DFT results

1. Si at the Σ7 (0001) twist grain boundary in hcp Ru, substituting for Ru, 0.75 solute atoms per nm²: DFT (r2SCAN) shortest silicon-ruthenium distance 2.40 Å, Bader charge of the Si solute 0.44 e, dilation normal to the GB plane relative to the clean GB -0.01 Å